gaseous Ir(PF3)4⁺, singlet, cation of: tetrakis(trifluorophosphine)iridium by ωB97X-D3(BJ) -> Ir-P distance (center to ligand) 2.256 Å, smallest P-Ir-P angle 90 degrees, largest P-Ir-P angle 170 degrees